With DFT-HSE06, we obtain for a thin (010)-oriented layer of Sr2FeTaO6 (about 11 Å thick, with S for the outermost O) (remark: doubtful: the result may owe much to the strain of another method's geometry) a largest atomic spin magnetic moment of 4.152 μB.

Calculations on NdTeCl [P4/nmm] with PBEsol+U+SOC yield a largest atomic spin magnetic moment of 2.834 μB and a maximum absolute site-resolved orbital moment m_orb of 1.855 μB.